First-principles data

Fe2MoO6 (P63/mmc) / r2SCAN+U / calculated smallest direct gap: 2.38 eV
Fe4AgF14 (C2/c, #15) / r2SCAN+U / theoretical density: 3.96 g/cm³ / formation energy with respect to competing phases: 13 meV atom⁻¹
InMnYO5 (P21/c, #14) / r2SCAN+U (remark: the magnetic order is undecided) / total magnetic moment per atom: 0.38 μ_B/atom
Al3C (P6322, #182) / r2SCAN / V/N: 13.2 Å³ per atom
Cr6Se2S7 (Cc, #9) / r2SCAN+rVV10 / V/N: 17.6 Å³ per atom
Mn8Pr4GeSi3C4 (Pmm2, #25) / r2SCAN / V/N: 15.9 Å³ per atom
Li7MgMn6Se7Br7 (P3) / r2SCAN+U+rVV10 / modulus of elasticity in shear: 10 GPa / Young's modulus of elasticity: 27 GPa
hexagonal FeInO3 (P63/mmc) / r2SCAN+U / E(lowest collinear) − E(spin spiral): 11.9 meV per magnetic atom / magnitude of the spin-spiral wave vector q: 718 ° per nm / spin-spiral wavelength λ: 5 Å / canting angle from collinear alignment of the spin spiral's closest spins that rotate relative to each other: 60 °